First-principles data

At the PBEsol on rescaled r²SCAN geometries level, the O–O interstitial–interstitial complex in Cu (Fm-3m, cubic) (supercell of 108 sites, pair distance 3.73 Å, 1 shared host neighbour, each O with 6 neighbouring Cu) (remark: not checked against measurements) shows a binding energy E_b (positive values indicate an attractive interaction) of -0.095 eV.

At the HSE06 on r²SCAN geometries level, an O atom (bonded to 3 In and 1 Zn; 3.10 Å from the defect) at an O vacancy (charge 0; the missing O was bonded to 2 In, 1 Ga and 1 Zn; nearest metals In at 1.4 Å, Ga at 1.7 Å, Zn at 2.5 Å, In at 2.5 Å and In at 3.7 Å) in amorphous 3:1:1 indium-gallium-zinc oxide (remark: such values missed their lab check; a learned potential made the glass) shows a ¹⁷O quadrupolar coupling constant C_Q of 2.40 MHz.

According to rev-vdW-DF2, the reaction ScCp2Cl* → Sc(cyclo[CCHCHCHCH])CpCl* + H* on Al/Sc-terminated Al3Sc(111) (remark: this method missed its lab check) has a forward activation barrier from the adsorbed reactant of 0.59 eV and an E_TS − E(gas-phase reactant) of -0.81 eV.

According to CCSD(T)//PBE0-D3(BJ), the gas-phase reaction Fe(CO)5 → Fe(CO)4 + CO (remark: a ground state's spin is unsure; the program warned about an electronic state; a large T1 diagnostic) has a bond dissociation enthalpy, ΔH_298 of 188.2 kJ mol⁻¹.

According to optB88-vdW//rev-vdW-DF2, the reaction MoBr4(g) + CH3OH(g) → Mo(s) + CO(g) + 4 HBr(g) (remark: this method missed its lab check, putting depositions too far uphill) has an electronic contribution to the reaction energy of 2.65 eV, a thermodynamic driving force as ΔG of reaction at 200 °C, each gas at 1 bar of 0.38 eV, a thermodynamic driving force as ΔG of reaction at 300 °C, each gas at 1 bar of 0.00 eV and a thermodynamic driving force as ΔG of reaction at 400 °C, each gas at 1 bar of -0.37 eV.

At the ωB97M-V//ωB97X-D3(BJ) level, the gas-phase proton-transfer reaction AlH(CH3)2 + HCl → AlH(CH3)Cl + CH4 (remark: this method missed its lab check on activation energies) shows a singlet TS enthalpy relative to isolated reactants (T = 298 K) of -0.7 kJ mol⁻¹.

At the r²SCAN-D4//ωB97X-D3(BJ) level, the gas-phase dissociative ionization e⁻ + ZnMe(hfac) → Zn(hfac)⁺ + CH3 + 2 e⁻ (hfac: hexafluoroacetylacetonato) (remark: not checked against measurements) shows a thermodynamic threshold (T = 0 K) of 10.94 eV.

At the ωB97M-V without VV10//ωB97X-D3(BJ) level, gaseous Mo(O2CH)2 (name: bis(formato)molybdenum) shows a permanent electric dipole moment of 0.00 D.

According to r²SCAN+rVV10, the reaction O-H* + Ru(acac)3 → O-Ru(acac)2* + Hacac (Ru(acac)3 = tris(acetylacetonato)ruthenium) at a full inhibitor layer of (dimethylamino)trimethylsilane (bound by SiMe3(NMe2) + H* → SiC3H9* + C2H7N; 0.7 per nm²) on methyl-functionalized amorphous SiO2 (model of SiOCH) with 2.8 Si-CH3/nm² and 1.4 OH/nm² (1.45 nm² of surface per supercell) (remark: an unconfirmed saddle; one patch of a glass that a learned potential made; the slab may have a lower form) has a Bader charge of the reacting H atom at the transition state of 0.66 e and a Bader charge of the reacting Ru atom at the transition state of 1.70 e.

At the PBE0-D3(BJ) level, the gas-phase reaction GeCl4(py) → GeCl4 + pyridine (py: pyridine) shows a R(Ge-N_LG) in the reactant, LG = leaving group of 2.376 Å, a total bond order to the leaving ligand (Wiberg-Mayer analysis) of 0.28, a relaxed force constant of the bond that breaks of 8 N/m, a q_Bader(leaving ligand) in the reactant of 0.11 e and an electronic dissociation energy to unrelaxed fragments of 85 kJ mol⁻¹.

According to DFT-r2SCAN, Cd substituting for Al at the I2 intrinsic stacking fault on (0001) in AlN (P63mc, hexagonal) (charge state -1) (remark: not checked against measurements) has a dopant segregation energy at the site closest to the fault plane, taken from the side of the polar fault with the lower dopant energy, negative values meaning segregation is favored of 0.038 eV and a dopant segregation energy at the most favorable site near the fault, taken from the side of the polar fault with the lower dopant energy, negative values meaning segregation is favored of -0.061 eV.

At the r²SCAN molecular dynamics level, the recoil ejection of Cl from the surface of (2×1)-reconstructed germanium (100) surface with one chlorine atom bonded to each dimer atom (single trajectory, topmost Cl bonded to 1 surface Ge atom and given 4.043 eV of kinetic energy along the outward normal, 1.28 nm² supercell, T = 0 K) shows an instantaneous E_k of Cl in the surface-normal direction at 13.19 fs of 2.99 eV, an instantaneous E_k of Cl in the surface-normal direction at 25.24 fs of 1.99 eV, an instantaneous E_k of Cl in the surface-normal direction at 43.66 fs of 1.07 eV, an instantaneous E_k of Cl in the surface-normal direction at 68.14 fs of 0.60 eV and an instantaneous E_k of Cl in the surface-normal direction at 99.4 fs of 0.38 eV.